Simulation summary

Formula  Symmetry  Theory  Width of the hyperbolic region [eV]  Interband ε_2 averaged over 800–2500 nm
In6LaSc5  Immm, orthorhombic  r2SCAN  0.00  37
Al2Mg9Sr  I4_1/amd, tetragonal  r2SCAN  0.00  69
Ag2ZnAl  Pmm2  r2SCAN  0.00  38
tantalum monoboride  Cmcm, orthorhombic  r2SCAN  0.00  32
CuRh  R-3m, rhombohedral  r2SCAN  0.00  49
AuNZr2  Cmcm, orthorhombic  r2SCAN  0.00  34
SrIn3  P63/mmc  r2SCAN  0.00  44
In2MgSr  Cmcm, orthorhombic  r2SCAN  0.00  35
Al3LaRh2  Cmcm, orthorhombic  r2SCAN  0.00  40
Se5Y6Zn  C2/m, monoclinic  r2SCAN  0.00  17
MgInSn  P2/m  r2SCAN  0.00  62
Cu2La5Pd5  C2/m, monoclinic  r2SCAN  0.00  36
Ge2PSc6Te3  C2/m, monoclinic  r2SCAN  0.00  7.1
GaNi5Pt2Si2  P4/mbm, tetragonal  r2SCAN  0.00  52
Cu2LaMg4  Cmmm, orthorhombic  r2SCAN  0.00  38
CuS3Ti  Pnma, orthorhombic  r2SCAN  0.00  7.6
Cd2Pr  P6/mmm, hexagonal  r2SCAN  0.00  27
AgRh5Zn6  Immm, orthorhombic  r2SCAN  0.00  22
CuGa2NiY  I-4m2, tetragonal  r2SCAN  0.00  26
δ-AuSn  -  r2SCAN  0.00  42
NiSc2Zn3  R-3m, rhombohedral  r2SCAN  0.00  29
Ca2YCu9  R-3m  r2SCAN  0.00  49
Y2RhPd3Ga4  P-4m2  r2SCAN  0.00  36
SrPtAl3  Pnma  r2SCAN  0.00  33
Ga2Pt2SrY  P-3m1, trigonal  r2SCAN  0.00  24
CrH8Mg2Sr  P-3m1, trigonal  r2SCAN  0.71  1.3
Ir2MgSc  P4/mmm, tetragonal  r2SCAN  0.00  14
Ag2Ga2MgZn  P2_1/m, monoclinic  r2SCAN  0.00  55
BaCu2Ga3  P6/mmm, hexagonal  r2SCAN  0.00  33
Au6Zn8Ga  R-3  r2SCAN  0.00  25
Ca2GaSi3  Fmmm, orthorhombic  r2SCAN  0.00  25
AgLaY  Cmcm, orthorhombic  r2SCAN  0.00  36